First-principles data

## wurtzite AlN (space group P63mc), Si on Al's site next to a vacancy of N, charge -3, spin 1/2, about Cs symmetry, nucleus: Al with 3 N at 1.91 to 1.93 Å and 1 Si at 2.35 Å, 2.35 Å from the atom with the most spin
r²SCAN on HSE06 geometries results
remark: the isotropic part lacks core polarization
isotropic component of the aluminum-27 hyperfine interaction: -33.3 MHz
²⁷Al dipolar hyperfine coupling b (A$_∥$ = a$_{iso}$ + 2b): 1.60 MHz